Simulation summary

YTaO4 (Cmmm) by r2SCAN (remark: doubtful) -> mean electron effective mass 0.90 electron masses
CsSb4F13 (I-4) by r2SCAN -> mean electron effective mass 1.89 electron masses
RbYTiO4 (I4mm) by PBE (remark: doubtful) -> mean electron effective mass 1.12 electron masses
CaCdF4 (P4/mmm) by PBEsol -> mean electron effective mass 0.50 electron masses